DFT results

[r2SCAN+U] Tl2MnPdCl6 [#5]: theoretical density = 5.26 g/cm3, E_hull (compound itself excluded from the hull) = 19 meV atom⁻¹
[DFT (r2SCAN)] SrCa4La2Hg [#123]: theoretical density = 3.71 g/cm3, E_hull (compound itself excluded from the hull) = 45 meV atom⁻¹, cohesion energy = 2.43 eV atom⁻¹, total DOS at the Fermi energy = 0.87 per eV per atom
[DFT (r2SCAN)] CaLaAl4 [F-43m]: theoretical density = 3.63 g/cm3, cohesion energy = 3.83 eV atom⁻¹, total DOS at the Fermi energy = 0.61 per eV per atom
[DFT (r2SCAN)] Fe3InN [#221]: theoretical density = 8.12 g/cm3, E_hull (compound itself excluded from the hull) = 86 meV atom⁻¹, cohesion energy = 4.22 eV atom⁻¹, total DOS at the Fermi energy = 0.17 per eV per atom